First-principles data

| formula | space group | system | method | specific surface energy [J m-2] |
|---|---|---|---|---|
| cesium actinium osmium phosphide (CsAcOs4P4) | #123 | (0 0 1) surface plane | DFT (PBE) | 0.3 |
| BaSrPt2 intermetallic | #59 | (0 0 1) surface plane | r2SCAN+rVV10 | 0.5 |